Simulation summary

r2SCAN-D4/SMD//B3LYP-D4 with no outer waters predicts that the aqueous equilibrium [CeF6]²⁻ + F⁻ ⇌ [CeF7]³⁻ (remark: the same calculation in ωB97M-V/SMD missed its lab check; the method's mean absolute error on like measurements is 8.8 log units) has a decadic logarithm of the complexation constant at 25 °C of 2.0.